DFT results

gas-phase reaction InMe2(NEt2) → InMe2 + NEt2 | r2SCAN-D4//PBE0-D3(BJ) (remark: not checked against measurements) | reaction enthalpy for bond cleavage at 298 K: 232.2 kJ mol⁻¹
the gas-phase reaction ZnCl(NSi2H6) → ZnCl + NSi2H6, NSi2H6: disilylamido | ωB97M-V//PBE0-D3(BJ) (remark: not checked against measurements) | reaction enthalpy for bond cleavage at 298 K: 375.5 kJ mol⁻¹ | reaction Gibbs free energy at 298 K and 1 bar: 324 kJ mol⁻¹ | reaction Gibbs free energy at 500 K and 1 bar: 288 kJ mol⁻¹ | reaction Gibbs free energy at 700 K and 1 bar: 253 kJ mol⁻¹
gas-phase reaction SnMe3(NHtBu) → SnMe3 + NHtBu | PBE0-D3(BJ) (remark: not checked against measurements) | reaction enthalpy for bond cleavage at 298 K: 284.8 kJ mol⁻¹ | reaction entropy at 298 K and 1 bar: 187 J/(mol K)
the gas-phase reaction ZrCp(NMe2)3 → ZrCp(NMe2)2 + NMe2 | r2SCAN-D4//PBE0-D3(BJ) (remark: not checked against measurements) | reaction enthalpy for bond cleavage at 298 K: 325.3 kJ mol⁻¹